Computed values

compound  space group  method  result
La8CoGa3  P63mc  r2SCAN meta-GGA  average partial charge on lanthanum by Bader partitioning 0.89 e; average partial charge on cobalt by Bader partitioning -1.80 e; average partial charge on gallium by Bader partitioning -1.78 e
PaTcH5  Immm  r2SCAN meta-GGA  average partial charge on protactinium by Bader partitioning 2.08 e; average partial charge on technetium by Bader partitioning 0.20 e; average partial charge on hydrogen by Bader partitioning -0.46 e